Computed values

(101) surface of α-cristobalite SiO2 with a single-silanol density of 4.9 nm⁻², surface O atom (bonded to H and Si, and to Al of the adsorbate; donating an H bond to O; level with the adsorbate-free surface's top heavy atom) beside intact adsorbed Al(iPr)3, coverage 0.61 per nm² / PBEsol ΔSCF on r2SCAN+rVV10 geometries (remark: its lab check passed, but had no case like this) / O 1s binding energy (referenced to the vacuum level of the adsorbate-free surface, calibrated to one measured line) 539.17 eV / binding energy offset of the oxygen 1s photoemission peak from the substrate's own peak 1.23 eV
bare (001) surface of monoclinic HfO2, surface O atom (bonded to 2 Hf, and to Si of the adsorbate; 0.2 Å below the adsorbate-free surface's top heavy atom; one of 2 alike) beside intact adsorbed Si2Cl6, coverage 0.95 per nm² / HSE06 ΔSCF on r2SCAN+rVV10 geometries (remark: its lab check passed, but had no case like this; the surface is metastable, as it has a lower form; at best metastable, as a reacted form is lower) / O 1s binding energy (referenced to the vacuum level of the adsorbate-free surface, calibrated to one measured line) 535.75 eV / binding energy offset of the oxygen 1s photoemission peak from the substrate's own peak -0.29 eV